First-principles data

HF2⁻-induced Si–Si cleavage of SiF3-SiH2SiH3 in water (cluster model for Si), associative attack at 1 molar etchant, with 3 more water molecules included explicitly; DLPNO-CCSD(T)/CBS//B3LYP-D4 plus ωB97M-V/SMD solvation (remark: this method missed its lab check; no saddle was found, so a constrained structure stands in for it); Gibbs energy of the first transition state relative to the separated reactants (Si-F forms, 25 °C) 30.2 kJ/mol
the aqueous cleavage of the Si-Cl bond of Si(SiH3)3-Cl (a cluster model of silicon after a halogen's etch) by water, 2 further explicit waters, in pure water, associative path; PBE0-D3(BJ)/SMD//B3LYP-D4 (remark: this method missed its lab check; no saddle was found, so a constrained structure stands in for it); Gibbs energy of the first transition state relative to the separated reactants (Si-O forms, 25 °C) 26.4 kJ/mol